Calculated properties

Task: estimate the DFT (PBE) result for Ga3AlP3As [Amm2].
Answer: calculated direct band gap 1.242 eV

Q: What does DFT (PBEsol) give for YSc3AlN5 [I4mm]?
A: The E_form is -1.75 eV per atom.

Task: estimate the DFT (PBEsol) result for Al3NP2 [P3m1] (on the lattice of Ga3NP2).
Answer: Hill shear modulus 45.50 GPa, polycrystalline Young's modulus (Hill) 118.0 GPa, elastic constant C11 150.9 GPa, elastic constant C12 66.21 GPa, elastic constant C13 55.86 GPa and elastic constant C33 221.2 GPa

Task: estimate the revPBE result for a sheet of WS2.
Answer: EA 3.84 eV

Q: What does r2SCAN+D3(BJ) give for trigonal ordered In0.5Al0.5N [P3m1] (+1.5% (0001) biaxial strain)?
A: The V/N is 13.1 Å3/atom.

Task: estimate the HSE06 hybrid DFT result for rhombohedral lithium cobalt vanadium oxide (Li2Co3VO8) [R-3m] (remark: doubtful: the step to a band edge, which was taken from another method's bands, may not hold here).
Answer: calculated direct band gap 2.102 eV

Q: What does DFT (PBE) give for a sheet of germanium diiodide (GeI2) (at the lattice parameters of SnI2)?
A: The lowest optical phonon frequency at Γ (imaginary shown as negative) is -27.26 1/cm.

Task: estimate the HSE06+D3(BJ) result for cubic potassium hexachlorotellurate.
Answer: calculated E_gap 3.17 eV

Task: estimate the MACE-MPA-0 (machine-learned potential) result for EuZn2PAs [P3m1].
Answer: V/N 20.9 Å3/atom

Q: What does DFT (PBE) give for LaLuSc2O6 [P-3m1]?
A: The direction-averaged hole mass m_h (harmonic mean) is 2.048 m₀.

Q: What does RPBE+D3 give for tetragonal lanthanum aluminum germanide (LaAlGe) [I41md] (under uniaxial strain of +1.5% in the [110] direction, other dimensions fixed)?
A: The electronic density of states near the Fermi level (within about 0.2 eV) is 0.257 states/eV per atom.

Q: What does HSE06@PBE give for monoclinic cadmium metastannate (CdSnO3) [C2/m]?
A: The calculated E_gap is 2.09 eV.
When CdSnO3 (perovskite) is measured, the band gap is 3.0 eV.